First-principles data

## tetragonal Ta$_2$SbAsO$_{10}$ [P-4, tetragonal]
hybrid DFT (HSE06) results
remark: doubtful: it includes the strain energy of another functional's geometry
energy of mixing from TaAsO5 and TaSbO5 in the P4/n structure: 20.56 meV/atom